Calculated properties

- Mg3Zn2In [P4/mmm]: PBEsol average DOS within approximately ±0.2 eV of the Fermi level 0.351 states/eV per atom, intraband plasma frequency ωp (isotropic average) 9.178 eV, ωp (basal plane) 9.052 eV, intraband plasma frequency ωp (E ∥ c) 9.425 eV, direction-averaged ρλ 7.874 10⁻¹⁶ Ω m², basal-plane resistivity scaling figure of merit (ρ0λ) 8.101 10⁻¹⁶ Ω m²
- BaZnSbH [P3m1]: TASK computed minimum direct band gap 2.061 eV
- VRh [Cmcm]: rev-vdW-DF2 average DOS within approximately ±0.4 eV of the Fermi level 0.977 states/eV per atom
- Co3InC [Pm-3m]: PBEsol average DOS within approximately ±0.4 eV of the Fermi level 0.871 states/eV per atom, highest Gamma-point phonon wavenumber of the calculated cell 718.9 1/cm
- Ca2ZnF6 [P-3m1]: PBEsol elastic stiffness coefficient c33 160.4 GPa, elastic stiffness coefficient c44 44.13 GPa, Poisson's ratio from the Hill-averaged bulk and shear moduli 0.339, longitudinal sound speed in the polycrystalline material 5.868 km/s, S-wave velocity of the polycrystalline material 2.894 km/s, Debye temperature from elastic wave velocities 427.1 K
- Cd2Hg2SeTe3 [R3m]: r2SCAN wavenumber of the lowest-lying optical phonon at the Brillouin zone centre (negative if imaginary) 17.92 1/cm, lattice thermal conductivity at 300 K, averaged over x, y and z 1.102 W/(m K), κ_lat ⊥ c at 300 K 1.270 W/(m K), orientation-averaged phonon thermal conductivity at 300 K for isotopically pure material 1.107 W/(m K)
- ZrSnS2Se2 [Cm]: HSE06+D3(BJ) atomic volume 23.2 Å³/atom
- Ca2GaAl [Cmcm]: r²SCAN+D3(BJ)-ATM average DOS within approximately ±0.2 eV of the Fermi level 0.563 states/eV per atom